Calculated properties

At the HSE06 level, interstitial hydrogen near the interface between GeO2 and Ge(001) (4.2 Å into the Ge from interface 1, bonded to 2 Ge at charge +1, bonded to 1 Ge at charge -1) (remark: one site in one model; this method missed its lab check) shows an isotropic Ge-73 hyperfine coupling constant of the atom with the largest spin density, charge state 0 of -99.1 MHz.
At the HSE06 level, a Si₂Ge≡Ge• centre near the SiO2/relaxed Si0.5Ge0.5(001) interface (0.9 Å into the Si0.5Ge0.5 from interface 1) (remark: one site in one model; this method missed its lab check) shows an isotropic Ge-73 hyperfine coupling constant of the atom with the largest spin density, charge state 0 of -138.9 MHz.
At the HSE06 level, interstitial hydrogen near the interface of SiO2 with Si0.75Ge0.25(110) pseudomorphically strained to Si (8.5 Å into the Si0.75Ge0.25 from interface 2, bonded to 2 Si at charge +1, bonded to 1 Si at charge -1) (remark: one site in one model; this method missed its lab check) shows an isotropic Ge-73 hyperfine coupling constant of the atom with the largest spin density, charge state 0 of -86.7 MHz.